DFT results

Q: What does DFT (r2SCAN) give for Y5Sn3C (P63/mcm)?
A: The dNN(Y–C) is 2.51 Å and the dNN(Y–Sn) is 3.17 Å.

Q: What does r2SCAN + spin-orbit coupling give for monoclinic NbFe2Se3 (P2_1/m)?
A: The spin magnetization μ₀M is 0.47 T.

Task: estimate the r2SCAN+rVV10 result for monoclinic PaY2Tl2S6 (C2/m).
Answer: avg. Bader charge (Tl) 0.64 e, avg. Bader charge (Y) 2.02 e, avg. Bader charge (Pa) 2.23 e and avg. Bader charge (S) -1.26 e

Task: estimate the r2SCAN shifted to the HSE06 gap result for KNO3 phase IV.
Answer: real part of the refractive index for E ∥ a at 589 nm 1.50, b-axis refractive index at 589 nm 1.68 and real part of the refractive index for E ∥ c at 589 nm 1.60
As measured, it has a refractive index of 1.335 (at 589 nm, lower of two listed indices).

Task: estimate the DFT (r2SCAN) result for SrLaCu2Si2 (P-3m1).
Answer: average Bader volume per Sr atom 19.6 Å^3, average Bader volume per La atom 22.2 Å^3, average Bader volume per Cu atom 19.3 Å^3 and average Bader volume per Si atom 26.2 Å^3

Task: estimate the r2SCAN + spin-orbit coupling result for rhombohedral Mn8Ca5O13 (R3m).
Answer: magnetocrystalline anisotropy coefficient -1.11 MJ/m³ and MAE -0.27 meV per magnetic atom

Task: estimate the DFT (r2SCAN) result for orthorhombic Pd8La2Sb (Amm2).
Answer: magnitude of the Sb quadrupole coupling constant 74.2 MHz and max. NQR freq. (Sb) 20.6 MHz

Task: estimate the r2SCAN+rVV10 result for CuNb2Te4 (P3m1).
Answer: ΔEf -0.4 eV atom⁻¹